Calculated properties

N adatom on Ru(0001) precovered with 7.9 F atoms per nm², surface cell area 1.02 nm² / rev-vdW-DF2 / q_ads (Bader) -0.77 e / Δφ on adsorption 0.11 eV / highest unscaled harmonic adsorbate frequency ω_max 564 cm^-1
clean (110) surface of tungsten, C atom (bonded to 2 H, C and Ru; one of 2 alike) of intact adsorbed tricarbonyl(2,3-dimethylbutadiene)ruthenium, adsorbed at an areal density of 0.88/nm² / r²SCAN ΔSCF on r²SCAN+rVV10 geometries (remark: not checked against measurements; at best metastable, as a reacted form is lower) / core-level C 1s binding-energy shift (relative to C bonded to 2 H, C and Ru in gaseous Ru(dmbd)(CO)3, after adding the adsorbate-free surface's work function) -1.23 eV / initial-state part of the C 1s shift (relative to C bonded to 2 H, C and Ru in gaseous Ru(dmbd)(CO)3, after adding the adsorbate-free surface's work function) 0.84 eV / final-state (screening) part of the C 1s shift (relative to C bonded to 2 H, C and Ru in gaseous Ru(dmbd)(CO)3, after adding the adsorbate-free surface's work function) -2.07 eV
isolated slab with 8 metal-atom layers built from bulk P21/c HfO2 in the (110) orientation, double-sided H2O adsorption, 2 per side per 38 Å² cell / r²SCAN on r²SCAN+rVV10 geometries (remark: not checked against measurements) / total energy referenced to the bulk monoclinic (P21/c) crystal and isolated H2O molecules at T = 0 K 54.8 meV per cation
4H-SiC, pair made of the oxygen interstitial and a silicon vacancy (O(i)–V(Si)), 4H polytype, charge +1, spin 1/2, on the hexagonal site of Si, about Cs symmetry, nucleus: Si with 4 C at 1.87 to 1.90 Å, 4.57 Å from the atom with the most spin, mean of 2 alike / DD-PBE0 on HSE06 geometries (remark: a lower, rearranged state exists; the isotropic part lacks core polarization) / ²⁹Si Fermi contact term -9.79 MHz / axial component b of the ²⁹Si hyperfine tensor (A∥ = a + 2b) -1.31 MHz
Si(100)-(2×1), with one Cl on each dimer atom, one impact of a neutral 25 eV H atom, incident along the normal, on a line that passes 1.91 Å from Si 1.2 Å below the top and 0.14 Å from Si 2.5 Å below the top, slab at 0 K, at the moment of the greatest force on the projectile / r²SCAN+rVV10 on r²SCAN geometries (remark: not checked against measurements; the pseudopotentials make the closest collision's repulsion too low; one trajectory, not a mean) / potential energy relative to the slab at rest and the projectile at infinity 23.06 eV
gas-phase electron-impact dissociative ionization WCl4 + e⁻ → Cl⁺ + WCl3 + 2e⁻ / CCSD(T)//ωB97X-D3(BJ) (remark: not checked against measurements) / thermochemical threshold at 0 K 16.64 eV
Na adatom on a free-standing 1T-SnS2 monolayer with a nearest-neighbour S divacancy across the layer, one vacancy in the top and one in the bottom face, adsorption configuration, supercell of 46 atoms excluding the adatom / HSE06+rVV10 on r²SCAN+rVV10 geometries / HOMO energy relative to the vacuum level on the atom's side -5.22 eV / ε_LUMO relative to E_vac on the atom's side -4.48 eV
Cu [Fm-3m, no. 225], cleavage fracture on a (111) plane decorated with P_Cu substitutional defects, P areal density 4.52 nm⁻², i.e. 1 per 4 in-plane primitive cells, uncharged cell, interlayer spacing 2.06 Å at the cut / RPBE on rescaled r²SCAN geometries (remark: not checked against measurements) / relaxed W_sep (total for the two surfaces) 1.725 J/m²
clean (110) surface of Ta, reaction Ru(dmbd)(CO)3 → Ru(dmbd)(CO)2* + CO* (dissociative adsorption; dmbd = 2,3-dimethylbutadiene), 1.23 nm² surface cell / transition-state theory on rev-vdW-DF2//r²SCAN+rVV10 (remark: r2SCAN+rVV10 missed its lab check on barriers) / log10 of the rate constant in s⁻¹ from the adsorbed state at 100 °C 8.0 / log10 of the rate constant in s⁻¹ from the adsorbed state at 200 °C 9.0 / log10 of the rate constant in s⁻¹ from the adsorbed state at 300 °C 9.7 / log10 of the rate constant in s⁻¹ from the adsorbed state at 400 °C 10.2
scission of PH* to H* + P* on MnP-structured RhSi(011) with Si termination (axes b < a < c) / rev-vdW-DF2 (remark: this method missed its lab check) / activation barrier relative to the adsorbed reactant 0.48 eV
rutile TiO2 with 1 Pb for Ti and 1 O vacancy in 8 formula units, lowest arrangement found, stress-free, space group Cm, the ideal rutile cell's axes a ≤ b, single domain at 0 K and fixed strain / r²SCAN+rVV10 with PBEsol's Born charges and ε∞ (remark: this method missed its lab check; the rutile cell is partly reconstructed; the cell is polar, so this may be a frozen ferroelectric's response; undoped rutile TiO2 comes out much too soft) / average static permittivity ⟨ε_s⟩ 53.7 / static dielectric constant ε_0 in the a direction 51.4 / static dielectric constant along b 51.4 / static dielectric constant along c 58.4
atomic N adsorbed on Ru/Si-terminated CsCl-type RuSi(110) / rev-vdW-DF2 (remark: this method missed its lab check) / ΔE_form (ref. NH3(g) and H2(g)) 0.73 eV
N_O defect in a-In-Ga-Zn-O with a cation ratio of In:Ga:Zn = 2:2:1, O site, originally CN = 3 with r(O–Ga) = 1.83, 1.87 Å and r(O–In) = 2.19 Å, E_C − E_F = 0, w.r.t. ½N2 and ½O2 / DD-PBE0 (remark: a learned potential made the glass; not checked against measurements, and a related check on crystals missed; a single hole may be bound too weakly; one site in one model) / formation energy at charge 0 5.08 eV
bare molybdenum(110), reaction Mo(NtBu)2(NMe2)2 → Mo(NtBu)(NMe2)2* + NtBu* (Mo(NtBu)2(NMe2)2 = bis(tert-butylimido)bis(dimethylamido)molybdenum) at a full inhibitor layer of 3-hexyne (bound by hexyne → C6H9* + ½ H2; 3.3 per nm²), less one molecule per cell,, 1.54 nm² surface unit cell, gas-phase pressure of 10 Pa / transition-state theory on rev-vdW-DF2//r²SCAN+rVV10 (remark: not checked against measurements; a higher saddle may lie on the way; from a constrained structure, not a true saddle; the inhibitors move aside, over an unknown barrier; the product can fall back, so it assumes a further step that takes 1 s; with estimated vibrations) / log10 of the net rate per site in s⁻¹ at 150 °C, for this reaction in the absence of competing ones -35.7 / log10 of the net rate per site in s⁻¹ at 250 °C, for this reaction in the absence of competing ones -30.1 / log10 of the net rate per site in s⁻¹ at 350 °C, for this reaction in the absence of competing ones -27.0
the reactant complex of the gas-phase abstraction CuI + CH3 → Cu + CH3I, doublet / PW6B95-D3(BJ)//ωB97X-D3(BJ) (remark: not checked against measurements) / ΔH_298 with respect to the isolated reactants -110.7 kJ mol⁻¹
one Br atom on free-standing monolayer h-BN with a four-atom hole (one N and its three neighbours) whose 6 rim atoms are replaced by O / RPBE-D3(0) on r²SCAN+rVV10 geometries (remark: r2SCAN+rVV10 missed the one such barrier measured; partly strain, at r2SCAN+rVV10's lattice constant) / energy of the membrane-crossing transition state relative to the separated atom and sheet 1.68 eV / energy relative to ½ Br2 (at the transition state for passing through) 2.80 eV / energy relative to an adatom on the pristine sheet (at the transition state for passing through) 2.16 eV
amorphous InZnO_x (In/Zn = 1/5), O atom (neighbours Zn at 1.90 Å (which has 3 O), Zn at 2.04 Å (4 O), Zn at 2.07 Å (4 O), In at 2.25 Å (5 O); 2.16 Å from the defect) at an O vacancy (charge +1; the missing O was bonded to 4 Zn; nearest metals Zn at 1.9 Å, Zn at 1.9 Å, Zn at 2.0 Å, Zn at 2.1 Å and Zn at 3.5 Å) / LAK on r²SCAN geometries (remark: a learned potential made the glass; it may ionize in a larger cell; this form is never the stable one in HSE06) / s-like net spin within the atom's PAW radius 0.005 electrons / p contribution to the atom's net spin in its projector augmented-wave (PAW) sphere 0.039 electrons
alpha-quartz SiO2 [P3221, no. 154], pair made of an oxygen vacancy and substitutional tin on the silicon site (V(O)–Sn(Si)), spin-polarized, total moment 0 μB at charge state 0 and 1 μB at charge state -1 / HSE06 (remark: such values missed their lab check) / 0 K emission peak width (FWHM) for capture of a VBM hole by the -1 charge state 0.59 eV
SiH2Cl + HCl abstraction channel of the gas-phase H + SiH2Cl2 reaction / transition-state theory with Eckart tunneling on ωB97M-V//ωB97X-D3(BJ) (remark: part of the path wasn't followed, so the barrier may be higher) / log₁₀ reaction probability per collision (100 °C, high-pressure limit) -9.9 / log₁₀ reaction probability per collision (200 °C, high-pressure limit) -8.2 / log₁₀ reaction probability per collision (300 °C, high-pressure limit) -7.1 / log₁₀ reaction probability per collision (400 °C, high-pressure limit) -6.3
interstitial N2 molecule in amorphous In-Ga-Zn oxide (In:Ga:Zn = 2:1:2), at a void-edge site hosting molecular N2 at q = 0, neither N coordinated to a metal, E_F = E_C, N2 gas reference / DD-PBE0 (remark: a learned potential made the glass; not checked against measurements; without dispersion; one site in one model) / formation energy at charge 0 0.44 eV
third transition state in the aqueous cleavage of the Si-N bond of Si(NH2)2(OH)-NH2 (a cluster model of silicon nitride) by F⁻, 3 further explicit waters, etchant at 1 mol/L, associative path; at this point: Si-N breaks and H transfer / B3LYP-D4/C-PCM / Si–N distance to the leaving group 2.713 Å / magnitude of the imaginary vibrational frequency 93 cm^-1
gas-phase oxidative addition Ru(cod)(CO)2 + NH3 → RuH(NH2)(cod)(CO)2, cod: 1,5-cyclooctadiene / transition-state theory with Eckart tunneling on ωB97M-V//ωB97X-D3(BJ) (remark: this method missed its lab check on rates; may be far slower at low pressure) / log₁₀ reaction probability per collision (100 °C, high-pressure limit) -15.1 / log₁₀ reaction probability per collision (200 °C, high-pressure limit) -13.0 / log₁₀ reaction probability per collision (300 °C, high-pressure limit) -11.6 / log₁₀ reaction probability per collision (400 °C, high-pressure limit) -10.6
the gas-phase dissociative electron attachment e⁻ + Zr(NMe2)3 → Zr(NMe2)2⁻ + NMe2 / r²SCAN-D4//ωB97X-D3(BJ) (remark: not checked against measurements) / thermochemical threshold at 0 K 3.40 eV
loss of the cyclo-CCHCHCHCH ligand from Rh(cyclo-CCHCHCHCH)(CH2CHCHCH2)* to the Rh(211) surface, leaving Rh(CH2CHCHCH2)* / r²SCAN+rVV10//rev-vdW-DF2 (remark: the same calculation in rev-vdW-DF2 missed its lab check; no saddle, and the path may rise further; the slab's lower magnetic state isn't used) / barrier along the proposed path, relative to the adsorbed reactant 0.52 eV
amorphous In-Ga-Zn oxide (In:Ga:Zn = 2:1:3), O atom (bonded to 1 In and 3 Zn; 2.96 Å from the defect) at interstitial H (charge +1; as a hydroxyl; nearest metals Zn at 2.3 Å, Zn at 2.3 Å, Zn at 2.7 Å, Zn at 2.7 Å and Ga at 2.8 Å) / HSE06 on r²SCAN geometries (remark: such values missed their lab check; a learned potential made the glass) / ¹⁷O quadrupolar coupling constant C_Q 2.63 MHz
splitting of a free ZrHF2 molecule into neutral ZrHF and F fragments / PBE0-D3(BJ)//ωB97X-D3(BJ) (remark: not checked against measurements) / D_0 6.76 eV
ZB GaAs, substitutional tin on the gallium site (Sn(Ga)), lowest-energy structure taken separately for each charge / HSE06 / hydrostatic strain-induced shift in formation energy for charge state q = +1 at ΔV/V = -1.5%, with E_F at the valence band maximum 82 meV / hydrostatic strain-induced shift in formation energy for charge state q = +1 at ΔV/V = +1.5%, with E_F at the valence band maximum -78 meV / E_form(ε_biax = -2%) − E_form(ε_biax = 0), (001) plane, q = +1, E_F = E_V 207 meV / E_form(ε_biax = +2%) − E_form(ε_biax = 0), (001) plane, q = +1, E_F = E_V 18 meV / ΔE_f (q = +1, E_F = E_VBM) at -1% strain under uniaxial stress along [110] 90 meV / ΔE_f (q = +1, E_F = E_VBM) at +1% strain under uniaxial stress along [110] 4 meV
ZrGa [I41/amd, no. 141], r2SCAN-relaxed structure / PBEsol + Boltzmann transport with a constant mean free path (remark: the same calculation in r2SCAN missed its lab check; the mean Hall coefficient's sign depends on the scattering that is assumed; so anisotropic that a polycrystal's value can lie far from the mean) / ordinary Hall coefficient R_0 at 295 K in a weak field parallel to a (negative for electron-like carriers) -1.11 ×10⁻¹⁰ m³/C / low-field ordinary R_H (295 K, H ∥ c) 0.521 ×10⁻¹⁰ m³/C / ordinary Hall coefficient R_0 in the weak-field limit at 295 K, averaged over directions (negative for electron-like carriers) -0.568 ×10⁻¹⁰ m³/C
*WOI4 → *WOI3 + *I on t-WSi2(112) (tetragonal phase, Si-terminated) / optB88-vdW//rev-vdW-DF2 (remark: the same calculation in rev-vdW-DF2 missed its lab check; the surface itself rearranges) / activation barrier relative to the adsorbed reactant 0.14 eV / E_a,app (from the gas-phase reactant) -3.49 eV
K single atom on freestanding 1H-MoS2 (monolayer) with a 21.8° tilt grain boundary of 5-7 dislocation cores and S-S bonds, at the transition state for crossing the sheet / r²SCAN+rVV10 (remark: the spin state depends on the k-mesh) / Hirshfeld magnetic moment of K 0.03 Bohr magnetons / net magnetic moment (spin) 5 Bohr magnetons
Ag [Fm-3m], free-standing 1.23 nm thick (100) film, 6 atomic layers, 300 K, current along [011] / RPBE on rescaled r²SCAN geometries (remark: not checked against measurements) / ballistic Landauer conductance per unit width at μ − E_F = -0.2 eV 13.3 G₀/nm / ballistic Landauer conductance per unit width at μ − E_F = -0.1 eV 13.2 G₀/nm / ballistic Landauer conductance per unit width at μ − E_F = +0.1 eV 13.2 G₀/nm / ballistic Landauer conductance per unit width at μ − E_F = +0.2 eV 13.6 G₀/nm
amorphous In-Ga-Zn oxide (In:Ga:Zn = 1:1:4), In atom (neighbours O at 2.10, 2.13, 2.13, 2.17 and 2.19 Å; nearest metal Ga at 2.98 Å; 2.29 Å from the defect) at an O vacancy (charge +2; the missing O was bonded to 1 In, 1 Ga and 1 Zn; nearest metals In at 2.3 Å, Zn at 2.5 Å, Ga at 2.7 Å, In at 3.4 Å and In at 3.5 Å) / r²SCAN ΔSCF (remark: not checked against measurements; a learned potential made the glass; without the cell's charged background, about 0.2 eV higher per unit of positive charge) / core-electron binding energy shift ΔCEBE of In 3d from the In mean in the defect-free film 0.32 eV